Simulation summary

monoclinic Hf5Ga2C3 in C2/m, No. 12, neutral gallium vacancy (VGa), 30-atom cell by r2SCAN -> average DOS within approximately ±0.4 eV of the Fermi level 0.319 states/eV per atom
Co2FeSi in Fm-3m, Al substituting for Co, 1 in 16 by PBEsol+SOC -> average DOS within approximately ±0.4 eV of the Fermi level 1.096 states/eV per atom, total magnetic moment per cell 39.65 Bohr magnetons, maximum site-projected spin moment 2.667 Bohr magnetons, largest magnitude of the atomic orbital moment μL 0.066 Bohr magnetons
orthorhombic Ti2PtPd in Cmmm, No. 65, cadmium substituting for palladium (CdPd), 1 in 8 by HSE06 (remark: doubtful: the cell isn't fully relaxed) -> average DOS within approximately ±0.4 eV of the Fermi level 0.794 states/eV per atom
triclinic Ti2V8GeSi5 in P1, No. 1, neutral interstitial hydrogen atom (H_i), 32-atom cell by HSE06 -> average DOS within approximately ±0.4 eV of the Fermi level 0.512 states/eV per atom
monoclinic HfNb2C2 in C2/m, No. 12, vanadium substituting for niobium, 1 in 14 by r2SCAN -> average DOS within approximately ±0.4 eV of the Fermi level 0.320 states/eV per atom
Ti3Sn in Pm-3m, Sc substituting for Ti, 16.7% Sc by HSE06 -> average DOS within approximately ±0.4 eV of the Fermi level 0.919 states/eV per atom
rhombohedral FeCo4Ga3 in R-3m, No. 166, iridium substituting for cobalt (IrCo) (8-fold site), 1 in 16 by optPBE-vdW -> average DOS within approximately ±0.4 eV of the Fermi level 0.577 states/eV per atom, spin polarisation in the vicinity of the Fermi level -0.15 %, total magnetic moment per cell 20.62 Bohr magnetons, maximum site-projected spin moment 2.758 Bohr magnetons
Hf2ZrN2 in R3m, O substituting for N (site 1 of 2), 1 in 14 by r2SCAN+D3(BJ)-ATM -> average DOS within approximately ±0.4 eV of the Fermi level 0.541 states/eV per atom